## Sc4CoNi2 (R-3m, no. 166), double counting: fixed, kelvin: 600
r2SCAN+DMFT at 600 K with a fixed double counting, paramagnetic results
charge gap of the paramagnetic DMFT solution: 0.0 eV
correlation-induced mass enhancement calculated with DMFT: 1.08
Sommerfeld constant per formula unit calculated within DMFT: 8.1 mJ/(mol K²)
largest persistent on-site moment along one axis in the paramagnetic DMFT solution: 0.05 Bohr magnetons
largest equal-time local moment ⟨m_z²⟩^(1/2) from dynamical mean-field theory (DMFT): 1.37 Bohr magnetons

## CuNi3O6 (P-1, no. 2), double counting: following, bands: pbesol, kelvin: 600
PBEsol+DMFT at 600 K, paramagnetic results
charge gap of the paramagnetic DMFT solution: 0.0 eV
largest persistent on-site moment along one axis in the paramagnetic DMFT solution: 0.96 Bohr magnetons
largest equal-time local moment ⟨m_z²⟩^(1/2) from dynamical mean-field theory (DMFT): 1.40 Bohr magnetons

## Sr2CoO4 (I4/mmm), double counting: following, bands: pbesol, kelvin: 600
PBEsol+DMFT at 600 K with no U on the anions, paramagnetic results
charge gap of the paramagnetic DMFT solution: 0.0 eV
correlation-induced mass enhancement calculated with DMFT: 2.26
Sommerfeld constant per formula unit calculated within DMFT: 78.3 mJ/(mol K²)
largest persistent on-site moment along one axis in the paramagnetic DMFT solution: 1.20 Bohr magnetons
largest equal-time local moment ⟨m_z²⟩^(1/2) from dynamical mean-field theory (DMFT): 1.796 Bohr magnetons

## Lu3Co11B4 (P6/mmm, no. 191)
r2SCAN+DMFT at 600 K with a fixed double counting, paramagnetic results
charge gap of the paramagnetic DMFT solution: 0.0 eV
largest equal-time local moment ⟨m_z²⟩^(1/2) from dynamical mean-field theory (DMFT): 1.55 Bohr magnetons
largest persistent on-site moment along one axis in the paramagnetic DMFT solution: 0.78 Bohr magnetons